Calculated properties

We ran r2SCAN+SOC on monoclinic CdPb3Sn2Se4Te2 (C2, no. 5) (remark: doubtful: it includes the strain energy of another functional's geometry) and found that its energy of mixing from Pb2SnSe2Te and Cd2SnSe2Te in the Immm structure is 6.045 meV/atom.